Simulation summary

* nickel gallium antimonide Ni8Ga2Sb (C2/m): r2SCAN reflectance (450 nm) 45 %, reflectance (550 nm) 55 %, reflectance (633 nm) 60 %, reflectance (650 nm) 61 %
* Ni4Rh3Zn intermetallic (I4/mmm): r2SCAN reflectance (450 nm) 67 %, reflectance (550 nm) 71 %, reflectance (633 nm) 73 %, reflectance (650 nm) 73 %
* magnesium iridium germanide MgIrGe (P4/nmm): r2SCAN reflectance (450 nm) 41 %, reflectance (550 nm) 46 %, reflectance (633 nm) 48 %, reflectance (650 nm) 48 %
* As2Ni8P (Immm): r2SCAN reflectance (450 nm) 46 %, reflectance (550 nm) 54 %, reflectance (633 nm) 58 %, reflectance (650 nm) 59 %
* ZnMnN (R3m): r2SCAN reflectance (450 nm) 44 %, reflectance (550 nm) 44 %, reflectance (633 nm) 45 %, reflectance (650 nm) 45 %
* Ca4Ga3Si (Pmm2): r2SCAN reflectance (450 nm) 39 %, reflectance (550 nm) 51 %, reflectance (633 nm) 47 %, reflectance (650 nm) 44 %
* BaAu8Bi3 intermetallic (P3m1): r2SCAN reflectance (450 nm) 58 %, reflectance (550 nm) 60 %, reflectance (633 nm) 62 %, reflectance (650 nm) 63 %
* Sc3Au (Pnma): r2SCAN reflectance (450 nm) 46 %, reflectance (550 nm) 48 %, reflectance (633 nm) 54 %, reflectance (650 nm) 56 %